* H at the Rh Σ11 (113) symmetric tilt GB with [1-10] tilt axis (fcc), 1 solute atom per 0.84 nm²: DFT-PBEsol (remark: the same calculation in r2SCAN missed its lab check) solute trapping energy at the most stable trap site relative to an interstitial site in bulk Rh, negative if trapped -0.18 eV